Task: estimate the transition-state theory on HSE06-D3(BJ)//r²SCAN+rVV10 result for the reaction [C11H19O2]* + Ru(EtCp)2 → EtCp* + [C11H19O2]Ru(EtCp) (Ru(EtCp)2 = bis(ethylcyclopentadienyl)ruthenium) at a full inhibitor layer of 2,2,6,6-tetramethyl-3,5-heptanedione (enol) (bound by Hthd + OH* → C11H19O2* + H2O; 1.4 per nm²) on a-SiO2 slab with 4.1 surface OH per nm² (supercell area 1.45 nm², p_gas = 10 Pa) (remark: not checked against measurements; a structure isn't fully relaxed; from a constrained structure, not a true saddle; one patch of a glass that a learned potential made; the reference layer relaxed to a lower form; the slab has a lower form; with estimated vibrations).
Answer: log10[k(250 °C)/s⁻¹] for the adsorbed precursor state reacting -73.1